First-principles data

compound & space group & system & method & remark & result \\
\hline
Cu1 Sb2 Yb1 & - & (100)-oriented film, thickness: approx. 13 Å & MS-B86bl & - & DOS within ~0.2 eV of E$_F$ 0.472 states/eV per atom \\
cubic Ag1 Hf2 S4 & Fd-3m & $\mathrm{Au_{Ag}}$, 12.5% Au doping & mBEEF & - & DOS within ~0.4 eV of E$_F$ 0.366 states/eV per atom \\
orthorhombic Co1 Cu2 Pt3 & Pmm2 & (110)-oriented surface, 4.3 Å slab & DFT (PBEsol) & doubtful & electron spin polarization in an energy window around E$_F$ -31.09 % \\
rhombohedral Ag2 Co2 Cu1 & R3m & $\mathrm{Va_{Co}}^{0}$ (next to 6 Ag and 6 Co), 35 atoms/cell & DFT (r2SCAN) & - & mean radial displacement of the defect's first coordination shell (positive outward) -0.005 Å; maximum host-atom displacement 0.125 Å \\
Ta3Mo & Immm & (010) surface, 6.9 Å film & DFT (PBEsol) & - & surface formation energy 2.82 J m⁻² \\
orthorhombic Br4 Cs1 F4 Rb3 & Amm2 & - & DFT (r2SCAN) & - & B$_0$ 22 GPa \\
MnIrCoAl & F-43m & (110) surface, 4.1 Å film & DFT (PBEsol) & - & electron work function 4.84 eV \\
hexagonal Rh3 Ta1 & P6$_3$/mmc & - & DFT (r2SCAN) & - & DOS within ~0.2 eV of E$_F$ 0.645 states/eV per atom \\
tetragonal C1 Cr1 Hf1 N1 & P4/mmm & $\mathrm{Pb_{Hf}}$, 1-in-8 replacement & N12 & - & DOS within ~0.4 eV of E$_F$ 0.324 states/eV per atom; total spin moment per cell 0.000 μB; largest atomic spin magnetic moment 2.362 μB \\
Ca8RhAg2 & C2/m & (100) surface, 8.7 Å film & hybrid DFT (HSE06) & doubtful: it includes the strain energy of another functional's geometry & surface formation energy 0.59 J m⁻² \\
orthorhombic Ge2 La1 Li1 & Pnma & $\mathrm{Si_{Ge}}$ (4-fold site), 1-in-16 replacement & hybrid DFT (HSE06) & - & DOS within ~0.4 eV of E$_F$ 0.201 states/eV per atom \\
trigonal Cu1 Ga1 La1 & P31m & $\mathrm{Va_{Cu}}^{0}$ (next to 3 Ga and 6 La), 27 atoms/cell & N12 & - & DOS within ~0.4 eV of E$_F$ 0.658 states/eV per atom \\